DFT results

crystal  space group  case  method  remark  result
non-crystalline SiO2 carrying 4.1 OH per nm² of surface  -  N atom (in C4H12N2Sn; bonded to 2 C and Sn; accepting an H bond from O) of the adsorbed product of the step O-H* + O-Sn(NMe2)3* → (O)2Sn(NMe2)2* + HNMe2 (earlier: Sn(NMe2)4 binds at O-H and loses NMe2 as HNMe2), adsorbed at an areal density of 0.69/nm²  PBEsol ΔSCF on r²SCAN+rVV10 geometries  not checked against measurements; one small patch, and a learned potential made the glass; the surface is metastable, as it has a lower form; the product may have lower forms  N 1s XPS peak shift in binding energy, referenced to the N site bonded to 2 C and Sn in the gas-phase TDMASn precursor 1.52 eV
β-Si3N4  P63/m  C on Si's site next to Mg on Si's site, charge 0, atom: N with 1 C at 1.32 Å, 1 Si at 1.73 Å and 1 Mg at 2.00 Å, 1.3 Å from the defect  r²SCAN ΔSCF  such values missed their lab check  N 1s core-level shift relative to the same site in the perfect crystal -0.15 eV; N 1s XPS chemical shift vs. the mean of all nitrogen sites in the defect-free crystal -0.05 eV; N 1s BE shift due to initial-state effects, relative to the same lattice site in the pristine bulk -0.10 eV; ΔEB(N 1s) due to final-state effects (vs. the same site in the pristine host) -0.05 eV
bare Ru(0001)  -  N atom (in C6H18N3Ti; bonded to 2 C and Ti, and to Ru of the surface; one of 2 alike) of the adsorbed product of the step Ti(NMe2)4 → Ti(NMe2)3* + NMe2*, coverage 0.99 per nm²  r²SCAN ΔSCF on r²SCAN+rVV10 geometries  not checked against measurements; the product may have lower forms  XPS chemical shift of N 1s relative to nitrogen bonded to 2 C and Ti in gaseous tetrakis(dimethylamido)titanium, corrected by adding the adsorbate-free substrate's work function 0.70 eV; initial-state part of the N 1s shift (relative to N bonded to 2 C and Ti in gaseous Ti(NMe2)4, after adding the adsorbate-free surface's work function) 2.85 eV; final-state (screening) part of the N 1s shift (relative to N bonded to 2 C and Ti in gaseous Ti(NMe2)4, after adding the adsorbate-free surface's work function) -2.15 eV
monoclinic HfO2(-111) hydroxylated to 2.3 bridged and 2.3 terminal OH groups/nm²  -  N atom (bonded to H and 2 C, and to Hf of the surface; donating an H bond to O) of intact adsorbed HNMe2, adsorbed at an areal density of 0.76/nm²  r²SCAN ΔSCF on r²SCAN+rVV10 geometries  not checked against measurements  core-level N 1s binding-energy shift (relative to N bonded to H and 2 C in gaseous HNMe2) -0.30 eV; initial-state part of the N 1s shift (relative to N bonded to H and 2 C in gaseous HNMe2) 1.41 eV; final-state (screening) part of the N 1s shift (relative to N bonded to H and 2 C in gaseous HNMe2) -1.71 eV